DFT results

According to PBEsol, F₅Ge₂O [C2/m] has a formation energy of -2.22 eV per atom.
According to vdW-DF2, PbSe₂Zn [P6̄m2] has a calculated band gap of 0.16 eV.
According to GFN1-xTB (tight binding), B₆N₅P [R3] ((0001) plane strained biaxially by -2.4%) has a volume of 6.6 Å³ per atom.
According to Tersoff (force field), Ge₉Si [I4̄m2] (+2.4% (001) biaxial strain, out-of-plane dimension fixed) has an energy relative to the unstrained cell of 14.16 meV/atom and a mean in-plane stress, positive in tension of 4.013 GPa.